With r²SCAN+rVV10, we obtain for the added Ni atom (originally bonded to 3 Ni) carrying 3 PF3 on Ni(111) (one adatom) (simulation cell with a 1.30 nm² cross-section parallel to the surface) (remark: a state may be metastable) a Bader charge of the Ni atom of -0.04 e, a total ligand charge from Bader analysis of -0.28 e, an outward displacement Δz of the nickel atom of 0.26 Å, a d_min(Ni–surface) of 2.47 Å and a Nb(Ni–surface), remaining of 3.